compound & case & functional & remark & result \\
\hline
the gas-phase dissociation Rh(SiH3)(CO)2⁺ → Rh(SiH3)(CO)⁺ + CO & - & ωB97M-V//ωB97X-D3(BJ) & not checked against measurements & dissociation energy at 0 K 1.34 eV \\
F at the Σ5 (210)[001] symmetric tilt grain boundary in fcc Ir & one solute atom per 0.83 nm² & RPBE & the same calculation in r2SCAN missed its lab check & minimum segregation energy over all sites, relative to a substitutional site in bulk Ir (negative if bound) -1.34 eV \\
β-Si$_{3}$N$_{4}$(0001) surface with 6.0 NH$_{2}$/nm² and 6.0 NH/nm² & reaction N-AlMe2* + NH3 → N-AlMe(NH2)* + CH4 (co-reactant's ligand exchange; following N-H* + AlMe3 → N-AlMe2* + CH4; the grafted Al is bonded to one N and two NH2 of the surface), 1.50 nm² simulation cell & HSE06-D3(BJ)//r2SCAN+rVV10 & not checked against measurements & adsorption energy before reaction (negative if bound) -0.42 eV; reaction energy with both reactants and products at infinite separation -0.85 eV; best-site reaction energy including product desorption, from separated reactants to separated products (best of the sites found) -1.21 eV; E(adsorbed products) − E(separated reactants), before desorption -1.02 eV; desorption energy of the gaseous product 0.16 eV \\
amorphous In-Ga oxide (In:Ga = 1:1) & O atom (bonded to 3 In; 1.77 Å from the defect) at interstitial H (charge +1; as a hydroxyl; nearest metals Ga at 2.4 Å, In at 2.6 Å, In at 2.6 Å, In at 2.9 Å and In at 3.2 Å) & r2SCAN & such values missed their lab check; a learned potential made the glass & oxygen-17 quadrupolar coupling C_Q 4.33 MHz; quadrupole asymmetry parameter η 0.76 \\